DFT results

## Ti<sub>2</sub>TaSn [P4/mmm, no. 123]
PET-OMat-S (machine-learned potential) results
bulk modulus: 127 GPa

## Tl<sub>2</sub>HgSe<sub>2</sub> [Pbam, no. 55]
PBEsol results
bulk modulus: 19 GPa

## Rb2Bi2O5 [P1]
PBEsol results
remark: doubtful: a reported test of magnetic order or of stability may not show what is said of it
bulk modulus: 26 GPa

## CsAsF<sub>4</sub> [C2, no. 5]
PET-MAD-S 1.6 (machine-learned potential) results
bulk modulus: 18 GPa

## CoIn5 [I4/mcm]
SevenNet-0 (machine-learned potential) results
bulk modulus: 64 GPa

## Nb3Rh [Pm-3n]
r²SCAN results
bulk modulus: 215 GPa

## Sc<sub>3</sub>ZnS [Cmcm, no. 63]
PET-MAD-S 1.6 (machine-learned potential) results
bulk modulus: 70 GPa

## In<sub>3</sub>B<sub>2</sub>PAs<sub>4</sub> [Imm2, no. 44]
PET-OMat-S (machine-learned potential) results
bulk modulus: 70 GPa

## MgLaNO [Pca21]
PBEsol results
bulk modulus: 96 GPa

## FeCo<sub>3</sub>Pt<sub>2</sub>Ni<sub>6</sub> [Immm, no. 71]
EAM (force field) results
bulk modulus: 190 GPa

## Cr<sub>3</sub>Rh<sub>7</sub> [C2/m, no. 12]
PBEsol results
remark: not the ground state
bulk modulus: 257 GPa

## Fe<sub>2</sub>CoPd [P4/mmm, no. 123]
PBEsol results
bulk modulus: 202 GPa

## Pd<sub>7</sub>Pb<sub>8</sub> [P2/m, no. 10]
PET-MAD-S 1.6 (machine-learned potential) results
bulk modulus: 76 GPa

## ordered MgS<sub>0.2</sub>Se<sub>0.8</sub> [I-4, no. 82]
PET-MAD-S 1.6 (machine-learned potential) results
bulk modulus: 49 GPa

## antiperovskite Ti<sub>3</sub>TlC
HSE06 results
bulk modulus: 166 GPa

## Rb<sub>2</sub>KAt<sub>3</sub> [P-3m1, no. 164]
PBEsol results
bulk modulus: 10 GPa

## HfPt<sub>7</sub> [I4/mmm, no. 139]
PET-OMat-S (machine-learned potential) results
bulk modulus: 229 GPa

## MgAg<sub>2</sub>SnSe<sub>4</sub> [I-42m, no. 121]
MACE-MPA-0 (machine-learned potential) results
bulk modulus: 40 GPa

## Sr3Ag9Zn2 [Immm]
PET-OMAD-S (machine-learned potential) results
bulk modulus: 60 GPa

## Sc<sub>6</sub>Ru<sub>4</sub>CuAu [I4/mmm, no. 139]
SevenNet-0 (machine-learned potential) results
bulk modulus: 133 GPa

## Pb<sub>2</sub>Sn<sub>2</sub>SSe<sub>3</sub> [P4mm, no. 99]
PBEsol results
bulk modulus: 51 GPa

## AgCuGa2Te2Se2 [C2]
PBEsol results
bulk modulus: 58 GPa

## Hf<sub>8</sub>Ti<sub>4</sub>Os<sub>3</sub>Ru [I4/mmm, no. 139]
SevenNet-l3i5 (machine-learned potential) results
bulk modulus: 137 GPa

## HfZrTi<sub>3</sub>N<sub>5</sub> [I4mm, no. 107]
PET-OMAD-S (machine-learned potential) results
bulk modulus: 260 GPa

## Pd3Cu [Pm-3m]
MEAM (force field) results
bulk modulus: 185 GPa

## InGa<sub>3</sub>P<sub>3</sub>Sb [P3m1, no. 156]
PET-OMat-S (machine-learned potential) results
bulk modulus: 58 GPa

## Sc<sub>5</sub>Bi<sub>4</sub>Se [I4/mmm, no. 139]
MACE-MPA-0 (machine-learned potential) results
bulk modulus: 60 GPa

## TlLi₂AsSe₂S₂ [Fmm2]
PBEsol results
bulk modulus: 27 GPa

## Ga<sub>2</sub>AsBi [I-42d, no. 122]
PBEsol+D3(BJ) results
bulk modulus: 60 GPa

## Hf2TaZr3GaBi2 [Amm2]
MACE-MPA-0 (machine-learned potential) results
bulk modulus: 106 GPa

## In2Al2AsSb3 [P1]
PBEsol results
bulk modulus: 51 GPa

## CsMgBi [P4/nmm, no. 129]
r²SCAN results
bulk modulus: 17 GPa